{"compound": "Ag₃Na₉Sb₄O₁₆", "space_group": "P2", "method": "SevenNet-0 (machine-learned potential)", "elastic Debye temperature [K]": 306.2}
{"compound": "Na₃AsS₄", "space_group": "Pmn2₁", "method": "HSE06", "computed band gap [eV]": 3.52}
{"compound": "Au₄Ti(100) surface", "space_group": "I4/m", "system": "t_film = 9.7 Å", "method": "r²SCAN+SOC", "remark": "doubtful: it includes the strain energy of another functional's geometry", "surface energy [J/m²]": 1.73}
{"compound": "PtPd3Te8", "space_group": "P-3m1", "system": "(10-10) surface, 10.5 Å film", "method": "PBEsol", "surface energy [J/m²]": 0.56}
{"compound": "Cu₂SiSe₄(101) surface", "space_group": "I-42m", "system": "t_film = 4.7 Å", "method": "r²SCAN+SOC", "density of states within about 0.2 eV of the Fermi level [states/eV per atom]": 1.019}
{"compound": "Ga3PAsSb", "space_group": "Cmc21", "method": "GLLB-SC", "mean electron mass [electron masses]": 0.07}
{"compound": "PdTa(100) surface", "space_group": "P4/nmm", "system": "t_film = 9.8 Å", "method": "HSE06", "density of states within about 0.2 eV of the Fermi level [states/eV per atom]": 0.796}
{"compound": "In₃Cu₂Au₃Pd(10-10) surface", "space_group": "P-62m", "system": "t_film = 19.8 Å", "method": "HSE06", "computed band gap [eV]": 0.00}
{"compound": "Ca2Ni3GaGe4", "space_group": "P-4m2", "system": "neutral Ni vacancy (5-fold site), 30-atom cell, from the pure elements", "method": "r2SCAN", "defect formation energy [eV]": 1.08}
{"compound": "BaIrO3", "space_group": "P63mc", "system": "(11-20) surface, 11.4 Å film", "method": "r²SCAN+D3(BJ)", "density of states within about 0.2 eV of the Fermi level [states/eV per atom]": 0.399}
{"compound": "RhNb₁₅", "space_group": "Pm-3m", "system": "Sc substituting for Nb (site 4 of 4), 1 out of 30", "method": "PBEsol", "substitution energy [eV]": 0.60}
{"compound": "CaCuSb", "space_group": "P63/mmc", "system": "(11-20) surface, 8.8 Å film", "method": "HSE06", "computed band gap [eV]": 1.38}
{"compound": "Bi₂TiHf₃P₂", "space_group": "P3m1", "method": "LDA", "density of states within about 0.4 eV of the Fermi level [states/eV per atom]": 0.354}
{"compound": "Al₂Ga₂NP₃", "space_group": "Cm", "method": "PBEsol", "volume [Å³ per atom]": 18.0}
{"compound": "TiCr", "space_group": "P63/mmc", "system": "Fe substituting for Cr, 1 in 18", "method": "HSE06", "remark": "doubtful: the cells may differ in a second way, such as a distortion that only some of them made, so their differences needn't come from the stated change", "density of states within about 0.4 eV of the Fermi level [states/eV per atom]": 0.781}
{"compound": "BiIn₄Sb₃", "space_group": "P-43m", "method": "HSE06", "computed band gap [eV]": 0.00}
{"compound": "CuRuTa", "space_group": "I4mm", "system": "Mn substituting for Ru, 1 out of 9", "method": "optPBE-vdW", "remark": "doubtful: it includes the strain energy of another functional's geometry", "substitution energy [eV]": 0.62}
{"compound": "Mg2Rh3Ge2", "space_group": "R-3m", "method": "WC", "remark": "doubtful: it includes the strain energy of another functional's geometry", "energy of formation [eV per atom]": -0.54}
{"compound": "NdBr3", "space_group": "Cmcm", "method": "HSE03", "remark": "doubtful: the cells may be in different spin or electronic states, so their differences needn't come from the stated change", "computed band gap [eV]": 2.57}
{"compound": "RhRuTi₂", "space_group": "Fm-3m", "system": "neutral vacant Ti site, 32 atoms/cell", "method": "PBEsol", "remark": "doubtful", "density of states within about 0.4 eV of the Fermi level [states/eV per atom]": 0.795}
{"compound": "SrAu2Ag2", "space_group": "I4/mmm", "system": "(100) surface, 8.3 Å film", "method": "PBEsol", "work function [eV]": 3.54}
{"compound": "Au₃TlO₆", "space_group": "C2/m", "method": "r²SCAN+rVV10", "volume [Å³ per atom]": 14.1}
{"compound": "VYO₄", "space_group": "I4₁/amd", "system": "Ba substituting for Y, 1 out of 6", "method": "PBEsol", "remark": "doubtful", "net spin moment of the cell [μB]": 0.337, "largest spin moment on one atom [μB]": 0.036}
{"compound": "stannite SnZnAg₂S₄", "system": "Cu substituting for Ag, 1 out of 8", "method": "r2SCAN", "substitution energy [eV]": -0.25}
{"compound": "HgZn₂CdSe₃Te", "space_group": "Cm", "method": "PBEsol", "density [g/cm³]": 6.281, "mean distance to the nearest neighbour [Å]": 2.529, "lattice constant a [Å]": 8.376, "lattice constant b [Å]": 8.444, "lattice constant c [Å]": 6.043, "β of the conventional cell [°]": 90.00}
{"compound": "MnFe3Ni2", "space_group": "P4mm", "system": "(110) surface, 4.0 Å film", "method": "HSE06", "remark": "doubtful", "work function [eV]": 4.44}
{"compound": "Cu₂Mg₂Ba₃Sb₄", "space_group": "P-3m1", "system": "P substituting for Sb (4-fold site), 1 out of 16", "method": "r2SCAN", "substitution energy [eV]": -0.29}
{"compound": "Ag₄Au₃Mg₂(001) surface", "space_group": "C2/m", "system": "t_film = 8.1 Å", "method": "LDA", "work function [eV]": 4.89}
{"compound": "TiErGe", "system": "(001) slab, ≈8 Å thick, Er → Gd substitution at the outermost Er sites", "method": "PBEsol", "mean distance to the nearest neighbour [Å]": 2.790, "height between the outermost atoms [Å]": 5.219, "distance from a replaced site to the nearest atom of the rest of the film [Å]": 2.935}
{"compound": "Y₄CTe₂(001) surface", "space_group": "C2/m", "system": "t_film = 21.8 Å", "method": "r²SCAN+SOC", "remark": "doubtful: it includes the strain energy of another functional's geometry", "surface energy [J/m²]": 0.53}
{"compound": "Ga₃Y(111) surface", "space_group": "Pm-3m", "system": "t_film = 7.3 Å", "method": "r2SCAN", "work function [eV]": 3.98}
{"compound": "RbEuS2", "space_group": "R-3m", "method": "PBEsol", "net moment [μB per atom]": 1.50}